Calculated properties

Rh2ZnSiS6 (No. 74) / DFT-r2SCAN / calculated smallest direct band-gap energy Eg,dir: 1.18 eV
Mn3Li8Ge4O15 (No. 8) / r²SCAN+U / noncollinear (NCL) energy gain ΔE vs. the lowest collinear (CL) state: 16.8 meV per magnetic atom / energy gain of noncollinear order at fixed geometry: 14.9 meV per magnetic atom / stabilisation energy of non-coplanar magnetic order with respect to the lowest-energy planar or collinear order: 0.0 meV per magnetic atom / energy gain of the lowest magnetic state found (collinear or noncollinear) over the trial's own order: 16.8 meV per magnetic atom / spin-spin angle θij of the nearest noncollinear pair: 120 degrees / net magnetic moment per magnetic atom with unconstrained spin directions: 0.00 μ_B
MgInO2 (I4/mmm) / DFT-r2SCAN / net magnetic moment μ: 0.00 μB/atom
BeWB (No. 194) / DFT-r2SCAN / net magnetic moment μ: 0.00 μB/atom
Hf4PtSi5 (C2/m) / DFT-r2SCAN / density ρ: 10.60 g/cm3 / decomposition energy (negative if stable): 65 meV per atom / cohesive energy of the solid: 6.24 eV atom⁻¹ / density of states at the Fermi level: 0.28 per eV per atom
InAuMgSe2 (No. 156) / r²SCAN+rVV10 / density ρ: 5.72 g/cm3 / decomposition energy (negative if stable): 178 meV per atom / cohesive energy of the solid: 3.42 eV atom⁻¹
IrV6Si (No. 200) / DFT-r2SCAN / net magnetic moment μ: 0.00 μB/atom
FeTiGe (No. 189) / DFT-r2SCAN / bulk modulus: 144 GPa
full-Heusler TiFe2Sb / DFT-r2SCAN / average volume per atom: 13.9 Å3/atom
Hf3MoAs6 (Pmc21), compare: mixture / BEEF-vdW / formation energy calculated with the BEEF-vdW functional: -0.577 eV atom⁻¹ / σ(ΔEf) over the BEEF-vdW ensemble: 0.146 eV atom⁻¹ / spread in the energy relative to the mixture of competing phases: 11 meV per atom / fraction of ensemble samples in which its formation from the competing phases is energetically favourable: 0.00 %
K4BN2Cl (No. 14) / DFT-r2SCAN / density ρ: 2.02 g/cm3 / decomposition energy (negative if stable): 48 meV per atom / cohesive energy of the solid: 3.49 eV atom⁻¹
MoAu2O4 (No. 132) / DFT-r2SCAN / calculated band gap Eg: 0.21 eV
NiCuF6 (No. 2) / r²SCAN+U / shear modulus of elasticity: 42 GPa / elastic modulus: 101 GPa
MgCN2 (No. 166) / r²SCAN+rVV10 / calculated band gap Eg: 4.24 eV
Cd2TeSe (Pna21) / G₀W₀@r²SCAN (with r²SCAN's spin-orbit coupling added) / calculated lowest direct G₀W₀ quasiparticle gap including SOC: 1.58 eV / calculated difference between the direct and fundamental band gaps (G0W0+SOC): 0.00 eV
CoTiO3F (Cc) / r²SCAN+U / average volume per atom: 10.5 Å3/atom
ZnCr2(10-11) surface (No. 164) / DFT-r2SCAN / γ_surf: 1.55 J m⁻²
BaTlF5 (No. 15) / r²SCAN+rVV10 / net magnetic moment μ: 0.00 μB/atom
PdS2 (No. 10), NM calculation / r²SCAN+rVV10 / formation energy: -0.26 eV atom⁻¹ [measured: PdS2 (Pbca): formation enthalpy = -81.2 kJ/mol (298 K)]
Cu2OsTi8Te (No. 12) / HSE06+D3 / formation energy: -0.34 eV atom⁻¹
Lu4O5 (No. 5) / DFT-r2SCAN / density ρ: 9.32 g/cm3 / decomposition energy (negative if stable): 61 meV per atom / cohesive energy of the solid: 7.02 eV atom⁻¹
InGaSnGe2Te (Pmma), (102) surface / r²SCAN+rVV10 / E_vac − EF: 4.28 eV
Mo4Cr2O9 (No. 165) / r²SCAN+U / formation energy: -2.07 eV atom⁻¹
BaGeIrO6 (P312) / DFT-r2SCAN / shear modulus of elasticity: 43 GPa / elastic modulus: 114 GPa